{"compound": "GeSiO4", "space_group": "P21/c", "system": "(001) surface, 9.4 Å film", "method": "SevenNet-l3i5 (machine-learned potential)", "surface energy [J/m²]": 1.45}
{"compound": "yttrium orthocobaltite", "space_group": "R-3c, #167", "system": "(11-20) slab, film 5.3 angstroms in thickness", "method": "GGA-PBE", "remark": "doubtful: it includes the strain energy of another functional's geometry", "surface energy [J/m²]": 1.06}
{"compound": "2H delafossite copper indium oxide", "system": "(11-20) slab, film 8.4 angstroms in thickness", "method": "LDA", "remark": "doubtful: it includes the strain energy of another functional's geometry", "surface energy [J/m²]": 1.07}
{"compound": "CoFeB2", "space_group": "Pmc21, #26", "system": "(010) slab, film 3.9 angstroms in thickness", "method": "PET-OMat-S (machine-learned potential)", "surface energy [J/m²]": 2.83}
{"compound": "ordered PtGe0.5Si0.5", "space_group": "Pmma, #51", "system": "(100) slab, film 9.8 angstroms in thickness", "method": "LDA", "remark": "doubtful: it includes the strain energy of another functional's geometry", "surface energy [J/m²]": 0.87}
{"compound": "tellurium", "space_group": "Pm-3m, #221", "system": "(111) slab, film 3.6 angstroms in thickness", "method": "MACE-MPA-0 (machine-learned potential)", "surface energy [J/m²]": 0.32}
{"compound": "Ag2Cu3Cl4Br", "space_group": "R3m", "system": "(11-20) surface, 3.9 Å film", "method": "PET-OMat-S (machine-learned potential)", "surface energy [J/m²]": 0.04}
{"compound": "Ga2NAs", "space_group": "P3m1, #156", "system": "(11-20) slab, film 7.3 angstroms in thickness", "method": "RPBE", "remark": "doubtful: it includes the strain energy of another functional's geometry", "surface energy [J/m²]": -0.05}